First-principles data

SrO3 (space group Aea2) / r²SCAN / shear modulus G 20 GPa / modulus of elasticity in tension 54 GPa